## Ga3Al3N4As2 in P3m1
MS2 results
average DOS within approximately ±0.4 eV of the Fermi level: 0.119 states/eV per atom

## ordered PtSi1.25Ge0.75 in P-43m
HSE06 results
average DOS within approximately ±0.4 eV of the Fermi level: 0.274 states/eV per atom
max. Γ phonon freq. (computed cell): 370.4 1/cm
formation energy referenced to the Fm-3m phases of PtSi2 and PtGe2: 26.14 meV/atom

## Al5InAs6 in P-31m
HSE06 results
average DOS within approximately ±0.4 eV of the Fermi level: 0.246 states/eV per atom
max. Γ phonon freq. (computed cell): 367.3 1/cm
formation energy referenced to the P63/mmc phases of AlAs and InAs: 34.89 meV/atom

## HfTi4S4Se6 in P3m1, ε_[1-100] = -3.6%, uniaxial
HSE06+D3(BJ) results
average DOS within approximately ±0.4 eV of the Fermi level: 0.167 states/eV per atom
strain energy per atom: 11.62 meV/atom
tension-positive uniaxial stress: -5.071 GPa